Computed values

PBEsol gives hexagonal Na₃Cl₂Br (P6̄m2, No. 187) (+1.5% (0001) biaxial strain) an εs of 7.0.